First-principles data

crystal; symmetry; case; theory; result
pyrite-type nickel diphosphide; -; temperature: 300, doping: 20; r2SCAN; "Fermi surface complexity factor at 300 K for an electron concentration of 10²⁰ cm⁻³ 3.0; complexity factor (p-type, 10²⁰ carriers/cm³, 300 K) 12.1; p-type PF_best/PF_worst at 300 K and the optimal doping for the best axis 1.0"
ordered LaAs₀.₂₅P₀.₇₅; Pm3̄m, No. 221; temperature: 300, doping: 20; PBEsol; "Fermi surface complexity factor at 300 K for an electron concentration of 10²⁰ cm⁻³ 6.7; complexity factor (p-type, 10²⁰ carriers/cm³, 300 K) 4.5"